RPBE run on diffusion of H along the Σ11 (113)[1-10] symmetric tilt GB in fcc Cu (remark: the same calculation in r2SCAN missed its lab check) finished: solute segregation energy from the preferred site in bulk copper (negative for binding) = -0.08 eV
PBEsol run on Pd diffusion along the coincidence interface of Cu(111) with β-Si3N4(0001), matched at 9:1 surface cells, rotated by 0°, Si3N4 strained by -0.3% and -0.3% (remark: the same calculation in r2SCAN missed its lab check; an idealized interface) finished: solute segregation energy from the preferred site in bulk copper (negative for binding) = -0.12 eV